Simulation summary

r2SCAN+rVV10 predicts that a short-circuited Mo(110)/Hf<sub>0.5</sub>Zr<sub>0.5</sub>O<sub>2</sub>(100)/Mo(110) capacitor with a tetragonal (P42/nmc) film (8 cation planes thick, ordered alloy, clamped to the polar phase's lattice, pseudocubic indices, fourfold axis in the plane along the polar phase's long axis, bcc Mo strained to fit the film, abrupt single-domain model, at the narrower of its two interfaces) (remark: not checked against measurements) has an areal density of O(film)–Mo(electrode) contacts of 16.4 per nm², a minimum distance between O in the film and Mo in the electrode of 2.11 Å, an avg. contact length, film O to electrode Mo of 2.17 Å, an areal density of Hf(film)–Mo(electrode) contacts of 15.1 per nm², a minimum distance between Hf in the film and Mo in the electrode of 2.91 Å and an avg. contact length, film Hf to electrode Mo of 3.39 Å. r2SCAN+rVV10 gives the Mo(111)/Pca2_1-ZrO<sub>2</sub>(111)/Mo(111) junction in short circuit (6 cation planes thick, bcc Mo strained to fit the film, abrupt single-domain model, polarization counted from cubic fluorite, at the interface that the polarization points away from) (remark: not checked against measurements; the electrode is strained by up to 6.8%) an areal density of O(film)–Mo(electrode) contacts of 15.3 per nm², a minimum distance between O in the film and Mo in the electrode of 2.09 Å, an avg. contact length, film O to electrode Mo of 2.21 Å, an areal density of Zr(film)–Mo(electrode) contacts of 30.6 per nm², a minimum distance between Zr in the film and Mo in the electrode of 2.93 Å and an avg. contact length, film Zr to electrode Mo of 3.49 Å. r2SCAN+rVV10 gives a shorted FeCAP made of (001)-oriented Pca21 HfO<sub>2</sub> and Mo(110) electrodes (6 cation planes thick, bcc Mo strained to fit the film, abrupt single-domain model, polarization counted from cubic fluorite, at the interface that the polarization points toward) (remark: not checked against measurements) an areal density of O(film)–Mo(electrode) contacts of 8.9 per nm², a minimum distance between O in the film and Mo in the electrode of 2.07 Å, an avg. contact length, film O to electrode Mo of 2.14 Å, an areal density of Hf(film)–Mo(electrode) contacts of 28.0 per nm², a minimum distance between Hf in the film and Mo in the electrode of 2.82 Å and an avg. contact length, film Hf to electrode Mo of 3.22 Å. r2SCAN+rVV10 predicts that a short-circuited thin-film capacitor of (001)-oriented P4mm BaTiO<sub>3</sub> contacted by the MoO<sub>2</sub> planes of two SrMoO<sub>3</sub>(001) electrodes (17 cation planes thick, ending in BaO, cubic perovskite SrMoO3 strained to fit the film, abrupt single-domain model, at the interface that the polarization points away from) (remark: not checked against measurements) has an areal density of O(film)–Mo(electrode) contacts of 6.4 per nm², a minimum distance between O in the film and Mo in the electrode of 2.00 Å, an avg. contact length, film O to electrode Mo of 2.00 Å, an areal density of Ba(film)–O(electrode) contacts of 25.4 per nm², a minimum distance between Ba in the film and O in the electrode of 2.94 Å and an avg. contact length, film Ba to electrode O of 2.94 Å. r2SCAN+rVV10 gives a shorted capacitor of polar (Pca21) HfO2 (001) between N-ended MoN(0001) electrodes (8 cation planes thick, NiAs-type MoN strained to fit the film, abrupt single-domain model, polarization counted from cubic fluorite, polarity named as it started, at the interface that the polarization points toward) (remark: not checked against measurements; the electrode is strained by up to 5.7%; the film didn't stay uniform, so its phase and any polarization are only the starting ones; an electrode reconstructed; the film reconstructed here) an areal density of O(film)–Mo(electrode) contacts of 1.3 per nm², a minimum distance between O in the film and Mo in the electrode of 1.97 Å, an avg. contact length, film O to electrode Mo of 1.97 Å, an areal density of Hf(film)–N(electrode) contacts of 15.3 per nm², a minimum distance between Hf in the film and N in the electrode of 2.11 Å and an avg. contact length, film Hf to electrode N of 2.44 Å.